| crystal | theory | remark | nearest Mo neighbor distance at the minimum-energy binding site [Å] | adatom height at the lowest-energy site, relative to the outermost atom of the clean surface [Å] | Bader charge at the lowest-energy site [e] | unsigned Hirshfeld spin moment of the adatom in its ground-state adsorption site [μB] |
|---|---|---|---|---|---|---|
| one Mo adatom on Mo(110) with substitutional Sb at x = 0.25 in the first atomic layer | r2SCAN+rVV10 | the added element's arrangement is assumed | 2.38 | 1.26 | -0.02 | 0.00 |